We ran DFT (PBEsol) on an iridium-for-rhodium substitution (IrRh) in B2 YRh (12.5% Ir) and found that its unit-cell parameter a is 3.382 Å, its mean dopant–neighbour distance over the 8 closest atoms is 2.922 Å and its volume change per atom is -0.051 %.

When Mg2CdZnO4(11-20) surface [P3m1] (6.7 Å film) is calculated with MACE-MPA-0 (machine-learned potential), the surface energy γ is 0.96 J m⁻².

We ran DFT (PBEsol) on a slab model of the (110) surface of ZnSnSb2 (about 9 Å thick, with As for the outermost Sb) and found that its electron affinity χ is 4.48 eV.

We ran DFT (PBE) on In3Ga3Sb5P [P31m] (remark: doubtful: it includes the strain energy of another functional's geometry) and found that its mixing enthalpy with respect to P3m1 InGaSb2 and P3m1 InGaP2 is -2.102 meV atom⁻¹.

When the (110) surface of SiO2 [I-4] (18.8 Å film) is calculated with DFT-LDA (remark: doubtful: it includes the strain energy of another functional's geometry), the surface energy γ is 1.80 J m⁻². In experiments on SiO2 (amorphous), the mean surface energy is 0.26 J/m² (siloxane (Si-O-Si) surface).

We ran DFT (PBEsol) on a neutral Rb antisite on the K site in rhombohedral KRb₂Au₃Sb₂ [R3̄m, #166] (32-atom cell) and found that its calculated widest band gap in the vicinity of the Fermi level is 1.031 eV and its calculated HOMO-LUMO energy gap ΔE_HL is 1.031 eV.

When CdSnSb2 [P3m1] is calculated with optB88-vdW, the bulk elastic modulus is 34 GPa.

When a sheet of SnPb3O4 [I4mm] (2 layers) is calculated with r2SCAN+rVV10, the energy of cleavage is 0.48 J m⁻².

When hexagonal close-packed Al(11-20) surface (7.1 Å film) is calculated with DFT (PBEsol) (remark: doubtful), the D(E) averaged from about 0.2 eV below to about 0.2 eV above E_F is 0.513 states/eV per atom.

We ran MACE-MPA-0 (machine-learned potential) on Al3InN4 [P-43m] and found that its VRH shear modulus G is 98.87 GPa, its isotropic Young's modulus in the Voigt–Reuss–Hill (VRH) scheme is 251.9 GPa, its mixing enthalpy with respect to F-43m InN and F-43m AlN is 46.20 meV atom⁻¹, its isotropic Poisson ratio (VRH) is 0.274, its Vickers hardness predicted by an empirical model is 14.93 GPa and its v_L (polycrystal) is 8.470 km s⁻¹.

When Ir(110) surface (12.2 Å film) is calculated with DFT (PBEsol), the WF is 5.11 eV. Measurements on it find a work function of 5.42 eV (fcc, single crystal, (110) face, field emission retarding potential).

When B2 SrCd is calculated with DFT (PBE), the D(E) averaged from about 0.4 eV below to about 0.4 eV above E_F is 0.752 states/eV per atom.